At the r2SCAN+rVV10 level, C$_{18}$H$_{20}$CuN$_6$O$_{14}$ (P$\bar{1}$, #2) shows a principal component of the electric field gradient at the copper site of -8.65 ×10²¹ V/m², an asymmetry parameter η of the Cu EFG tensor of 0.41, a size of the Cu NMR quadrupolar coupling C$_Q$ of 46.0 MHz and a maximum copper nuclear quadrupole resonance (NQR) frequency of 23.6 MHz.

According to r2SCAN meta-GGA, Y$_2$Cu$_3$AgGa$_4$ (P$\bar{4}$m2, #115) has a principal component of the electric field gradient at the yttrium site of 3.32 ×10²¹ V/m², an asymmetry parameter η of the Y EFG tensor of 0.03, a principal component of the electric field gradient at the silver site of -2.05 ×10²¹ V/m² and an asymmetry parameter η of the Ag EFG tensor of 0.00.